DFT results

| Compound | System | Theory | Remark | ⁷¹Ga quadrupolar coupling constant C_Q [MHz] | Electric field gradient asymmetry parameter |
|---|---|---|---|---|---|
| amorphous In-Ga oxide (In:Ga = 1:5) | Ga atom (bonded to 6 O; 3.95 Å from the defect) at interstitial H (charge -1; as H on metal; nearest metals Ga at 1.5 Å, In at 2.3 Å, Ga at 2.3 Å, Ga at 3.5 Å and Ga at 3.5 Å) | DFT-r2SCAN | such values missed their lab check; a learned potential made the glass; usually not the lowest form at this charge; includes a lasting rearrangement of the glass | 8.1 | 0.43 |